Calculated properties

Q: What does r²SCAN give for Si substituting for C in HfTaCN [P3m1] (1 in 9)?
A: The density of states within about 0.4 eV of the Fermi level is 0.206 states/eV per atom.

Q: What does MACE-MPA-0 (machine-learned potential) give for the (110) surface of CuAl5 [Pmmm] (11.2 Å film)?
A: The surface energy is 0.71 J/m2.

Q: What does HSE give for a neutral S vacancy (3-fold site) in Sr2SiS4 [Ama2] (28-atom cell, from the pure elements)?
A: The formation energy is 3.11 eV.

Task: estimate the MACE-MPA-0 (machine-learned potential) result for NaYSSe [R3m, rhombohedral].
Answer: shear modulus (Hill average) 24.16 GPa, Young's modulus (Hill average) 59.73 GPa, elastic constant C11 89.02 GPa, elastic constant C12 23.15 GPa, elastic constant C13 17.28 GPa and elastic constant C33 55.98 GPa